crystal & space group & system & functional & remark & result \\
\hline
YGaAl$_{2}$N$_{4}$ & P-42m, No. 111 & +3.6% [110]/[001] shear strain & PBEsol & - & hole effective mass (harmonic mean over directions) 1.711 m0; E$_{strained}$ − E$_{unstrained}$ 3.736 meV per atom; shear component of the stress tensor 2.693 GPa \\
SnO$_{2}$ & P4$_{2}$/nmc, No. 137 & - & PBEsol & doubtful & hole effective mass (harmonic mean over directions) 2.553 m0 \\
Ga$_{2}$AlBN$_{4}$ & Pm, No. 6 & -3% isotropic strain within the (001) plane & PBEsol & doubtful & hole effective mass (harmonic mean over directions) 0.607 m0 \\
Cs₂F₄I₂Pd & C2/m, monoclinic & - & PBE & doubtful & hole effective mass (harmonic mean over directions) 0.225 m0 \\
SnSi$_{4}$C$_{5}$ & R3m, No. 160 & +0.75% [1-100]/[0001] shear strain & GFN1-xTB (tight binding) & - & hole effective mass (harmonic mean over directions) 1.160 m0; E$_{strained}$ − E$_{unstrained}$ 0.190 meV per atom; shear component of the stress tensor 0.696 GPa \\
α-quartz GeO$_{2}$ & P3$_{2}$21, No. 154 & - & PBE & doubtful & hole effective mass (harmonic mean over directions) 4.445 m0 \\
YScAl$_{2}$N$_{4}$ & Pmm2, No. 25 & -2.25% biaxial strain in (100), no Poisson relaxation & PBEsol & - & hole effective mass (harmonic mean over directions) 0.465 m0 \\
HAlO$_{2}$ & - & two-dimensional structure, uniaxial strain of +2.4% in the sheet plane, transverse to the shortest primitive vector, no Poisson relaxation & PBE & doubtful: the differences between the cells may be largely numerical noise or rounding & hole effective mass (harmonic mean over directions) 0.762 m0 \\
Ag$_{5}$PS$_{4}$Cl$_{2}$ & Amm2, No. 38 & - & PBE & - & hole effective mass (harmonic mean over directions) 1.426 m0 \\
Ca2NF & P-3m1 & - & GLLB-SC & doubtful & hole effective mass (harmonic mean over directions) 1.582 m0 \\
GeZrO$_{4}$ & P-4m2, No. 115 & - & TPSS & doubtful & hole effective mass (harmonic mean over directions) 1.501 m0 \\
PbZrO$_{3}$ & Amm2, No. 38 & -0.8% [100] uniaxial strain & PBE & - & hole effective mass (harmonic mean over directions) 0.599 m0; E$_{strained}$ − E$_{unstrained}$ 0.568 meV per atom; applied uniaxial stress (σ > 0 for tension) -1.450 GPa \\
ZrGeSi$_{4}$N$_{8}$ & Pm, No. 6 & - & GFN1-xTB (tight binding) & doubtful & hole effective mass (harmonic mean over directions) 2.275 m0 \\
Ge$_{3}$Si$_{3}$N$_{8}$ & Pm, No. 6 & +1.2% isotropic strain within the (100) plane & PBE & - & hole effective mass (harmonic mean over directions) 1.187 m0; mean in-plane normal stress in the tension-positive convention 4.249 GPa \\
W$_{2}$SSe$_{3}$ & P3m1, No. 156 & -0.5% [1-100] uniaxial strain & PBE+D3(BJ) & - & hole effective mass (harmonic mean over directions) 0.794 m0; E$_{strained}$ − E$_{unstrained}$ 0.333 meV per atom; applied uniaxial stress (σ > 0 for tension) -1.039 GPa \\
HfSnGe2O8 & I-4 & - & PBEsol & doubtful & hole effective mass (harmonic mean over directions) 4.629 m0 \\